We ran LDA on SrTiO3 (strontium titanate) (Amm2, No. 38) (+3% axial strain along [001] at fixed cross-section) (remark: doubtful) and found that its E_strained − E_unstrained is 9.630 meV/atom and its stress along the uniaxial loading direction (positive for tension) is 8.384 GPa. We ran r²SCAN on Nb4AlC3 (P63/mmc) (-1.5% biaxial strain in the (11-20) plane) and found that its strain perpendicular to the (11-20) plane is 0.946 %. We ran GGA-PBE on AlGa3P2As2 (Amm2, No. 38) (+2.4% [010] uniaxial strain) and found that its maximum first-shell bond length around aluminum is 2.479 angstrom and its ⟨ε⊥⟩ is -0.541 %. When Cd3SSeTe (Cc, No. 9) is calculated with HSE06@PBE, the calculated energy band gap is 1.27 eV. We ran r²SCAN on PdPtGeSi (P21/m, No. 11) ((100) plane strained biaxially by -0.5%) and found that its calculated energy band gap is 0.00 eV. When LiNaSiH6 (F-43m, No. 216) (-0.5% [111] uniaxial strain) is calculated with HSE06@PBE, the calculated minimum direct band gap is 2.921 eV. When beta-antimony tetroxide is calculated with SevenNet-0 (machine-learned potential), the ΔEf is -1.41 eV per atom. Experiment gives Sb2O4 (phase not stated) a formation enthalpy of -907.5 kJ/mol (298 K). When InSc4N5 (R-3m, No. 166) is calculated with GGA-PBEsol, the volume is 11.5 Å³ per atom. When Fe2VTi (P4/mmm, No. 123) ((001) plane strained biaxially by +2%) is calculated with GGA-PBEsol, the volume is 12.1 Å³ per atom. We ran GGA-PBE on PdFe2 (P-3m1) and found that its magnetic moment is 1.97 μ_B/atom. We ran GGA-PBE on Sn2LaKO6 (P4/mmm, No. 123) ((001) plane strained biaxially by +1.5%) and found that its me* is 0.18 m_e. We ran PET-MAD-S 1.6 (machine-learned potential) on ZrMoCS (P-6m2) (P-6m2 order with 0% unlike pairs) and found that its ΔEf is -0.92 eV per atom.